formula, case, theory, remark, result
non-crystalline In–Ga–Zn oxide with [In]:[Ga]:[Zn] = 1:1:4, "O atom (neighbours Zn at 2.00 Å (which has 4 O), Zn at 2.07 Å (4 O), In at 2.09 Å (5 O), In at 2.19 Å (6 O); 3.06 Å from the defect) at an O vacancy (charge +1; the missing O was bonded to 1 In, 1 Ga and 1 Zn; nearest metals In at 1.9 Å, Zn at 2.2 Å, Ga at 2.8 Å, Zn at 3.1 Å and Zn at 3.3 Å)", LAK on r²SCAN geometries, a learned potential made the glass; it may ionize in a larger cell; this form is never the stable one in HSE06, s-orbital spin population in the atom's PAW sphere 0.006 electrons; p-projected spin density integrated over the atomic PAW sphere 0.049 electrons
non-crystalline In–Ga–Zn oxide with [In]:[Ga]:[Zn] = 1:2:1, "Zn atom (neighbours O at 1.96, 1.98, 2.01 and 2.07 Å; nearest metal In at 2.89 Å; 4.21 Å from the defect) at an O vacancy (charge +1; the missing O was bonded to 3 Ga; nearest metals Ga at 1.8 Å, Ga at 1.9 Å, Ga at 2.1 Å, Zn at 2.7 Å and Ga at 3.6 Å)", r2SCAN, a learned potential made the glass; this form is never the stable one in HSE06, s-orbital spin population in the atom's PAW sphere 0.003 electrons; p-projected spin density integrated over the atomic PAW sphere 0.003 electrons; d spin density integrated over the atom's PAW sphere 0.002 electrons